First-principles data

gaseous BH3(NHMe2)⁺, doublet, cation of: (dimethylamine)trihydridoboron | ωB97X-D3(BJ) | min. B-H distance (centre to ligand): 1.183 Å | longest centre–ligand distance r_max(B–H): 1.278 Å | d(B–N): 1.540 Å | smallest H–B–H valence angle: 56 degrees | largest hydrogen–boron–hydrogen bond angle: 119 degrees | smallest hydrogen–boron–nitrogen angle: 114 degrees